First-principles data

| Compound | Space group | System | Theory | Remark | Result |
|---|---|---|---|---|---|
| hexagonal Ti-Mo-Co compound TiMoCo6 | P-6m2, No. 187 | -3% (0001) biaxial strain | SCAN | - | theoretical energy band gap 0.00 eV |
| Ge2Te2Se | Cmc21 | - | r²SCAN | - | ΔEf -0.04 eV/atom |
| orthorhombic Ba3CdO4 (barium cadmium oxide) | Cmmm, No. 65 | - | HSE | doubtful | reciprocal of the direction-averaged inverse hole effective mass 0.805 m_e |
| tetragonal La2MnZnAs2S2 | P-4m2, No. 115 | - | HSE | - | highest spin moment of any atom 4.236 μB |